crystal	symmetry	theory	remark	result
Sn2PO4	C2	r2SCAN+rVV10	elastically unstable	stiffness coefficient c11 68.9 GPa; stiffness coefficient c12 10.8 GPa; stiffness coefficient c13 13.7 GPa; stiffness coefficient c22 55.0 GPa; stiffness coefficient c23 -1.7 GPa; stiffness coefficient c33 49.3 GPa
Mg2Pd4AuBi	R-3m	DFT (r2SCAN)	elastically unstable	ρ 10.7 g/cm^3